Simulation summary

With rev-vdW-DF2, we obtain for Rh3 supported on Si(100)-2×1 saturated with NH2 and H (one of each per dimer, all NH2 on the same side of the row) (lowest form found, including any reaction with the surface) (remark: the same calculation in r2SCAN+rVV10 missed its lab check; may include a change of the surface itself; an atom lies within the surface; it reacts with the surface, and a lower structure may well be missing) an excess energy per atom relative to the bulk metal of 0.35 eV and a mean adsorption energy per atom relative to free atoms (positive = exothermic) of 5.76 eV. With rev-vdW-DF2, we obtain for Ru_2 on clean monoclinic HfO2(-111) (lowest form found, unreacted with the surface) (remark: the same calculation in r2SCAN+rVV10 missed its lab check) an excess energy per atom relative to the bulk metal of 3.41 eV and a mean adsorption energy per atom relative to free atoms (positive = exothermic) of 3.75 eV. Calculations on a 2-atom Ir cluster on bare TiN(111), ending in Ti (lowest form found, unreacted with the surface) with DFT (PBEsol) (remark: the same calculation in r2SCAN+rVV10 missed its lab check; includes a change of the slab's own moment; the slab's magnetism may be an artefact) yield an excess energy per atom relative to the bulk metal of -0.26 eV and a mean adsorption energy per atom relative to free atoms (positive = exothermic) of 8.64 eV. Calculations on a 5-atom Co cluster on Ti(0001) (lowest form found, unreacted with the surface) with r²SCAN+rVV10 (remark: this method missed its lab check; a larger cell may hold a lower, longer shape; the slab's magnetism may be an artefact; its magnetic state differs between methods; the reference is hcp Co, though this method puts fcc lower) yield an excess energy per atom relative to the bulk metal of 0.42 eV.